AlCu2Ni [P2/m] by PBE -> DOS within ~0.2 eV of E_F 0.452 states/eV per atom, avg. Fermi velocity v_F 5.324 10⁵ m/s
ReMoS2Se2 [P-6m2] by rSCAN -> DOS within ~0.2 eV of E_F 0.398 states/eV per atom
Ti2LaSbO6 [Cm] by PBEsol -> DOS within ~0.2 eV of E_F 0.128 states/eV per atom
CdCa6Sr [P4/mmm], (001) plane strained biaxially by +1.6%, remaining dimensions unchanged by PBEsol -> DOS within ~0.2 eV of E_F 1.070 states/eV per atom, strain-induced change in total energy 2.028 meV atom⁻¹, average in-plane stress (tensile positive) 0.615 GPa
PbNa2NP [P4/mmm] by r²SCAN -> DOS within ~0.2 eV of E_F 0.956 states/eV per atom
VWSi2 [Pmm2], +3.6% equibiaxial strain in (010) by PBEsol+SOC -> DOS within ~0.2 eV of E_F 0.631 states/eV per atom, avg. Fermi velocity v_F 3.319 10⁵ m/s
ordered Mg0.5Cd0.5Ag [Fm-3m] by PBEsol -> DOS within ~0.2 eV of E_F 0.273 states/eV per atom, avg. Fermi velocity v_F 13.53 10⁵ m/s
NiSi2 [I4/mcm], +0.8% biaxial strain in the (001) plane by LDA -> DOS within ~0.2 eV of E_F 0.321 states/eV per atom, strain-induced change in total energy 1.951 meV atom⁻¹, average in-plane stress (tensile positive) 3.098 GPa
WTiSSe3 [P3m1] by r2SCAN+rVV10 -> DOS within ~0.2 eV of E_F 0.144 states/eV per atom
Sr2AsH [P4/mmm] by PBE (remark: doubtful) -> DOS within ~0.2 eV of E_F 0.041 states/eV per atom
FeLiSb [P4/nmm] by PBEsol -> DOS within ~0.2 eV of E_F 0.592 states/eV per atom, spin polarization around the Fermi energy 3.18 %, largest on-site spin moment 2.176 Bohr magnetons
Al2CuPd [P-3m1] by PBEsol -> DOS within ~0.2 eV of E_F 0.442 states/eV per atom, avg. Fermi velocity v_F 8.466 10⁵ m/s
ordered Cu2Ge0.5Si0.5Sb2 [Amm2] by PBE -> DOS within ~0.2 eV of E_F 0.473 states/eV per atom
SnCuO2, freestanding sheet, +2% uniaxial strain along the shortest lattice vector by PBE+D3(BJ)+U (remark: doubtful) -> DOS within ~0.2 eV of E_F 0.273 states/eV per atom, strain-induced change in total energy 2.109 meV atom⁻¹
Pd4Pt2Ge2Si [Pm] by PBE -> DOS within ~0.2 eV of E_F 0.217 states/eV per atom
AgCuAuSn [F-43m] by r²SCAN (remark: doubtful) -> DOS within ~0.2 eV of E_F 0.224 states/eV per atom